Compound; Symmetry; Theory; Remark; top zone-centre optical mode [cm⁻¹]
AgKGe2H6; #6; PBEsol; without LO-TO splitting; 1866